First-principles data

an O vacancy with added 2 F near the interface of SiO2 on the polar faces of 4H-SiC (0.7 Å into the amorphous SiO2 from interface 2, the C face, (000-1), of 4H-SiC against SiO2) was studied in HSE (remark: one site in one model; its depth differs with its charge; this method missed its lab check), where its thermodynamic transition level ε(0/-2) relative to the 4H-SiC valence band maximum equals 2.59 eV.